Computed values

Compound & Symmetry & System & Theory & Result \\
\hline
Ba3La & Cmmm & on the lattice of Ba3Sr & HSE06 & lowest zone-centre optic mode frequency (negative when imaginary) 16.92 cm-1 \\
BiCu$_{2}$Hg & Pmmn, no. 59 & - & r2SCAN & electronic DOS in a window of about ±0.2 eV centered on the Fermi energy 0.332 states/eV per atom \\
ZnCa$_{2}$Te$_{3}$ & P$\bar{3}$m1, no. 164 & - & PET-MAD-S 1.6 (machine-learned potential) & formation enthalpy -1.32 eV per atom \\
ZrS & Cmcm, no. 63 & - & r2SCAN+SOC & electronic DOS in a window of about ±0.4 eV centered on the Fermi energy 0.389 states/eV per atom \\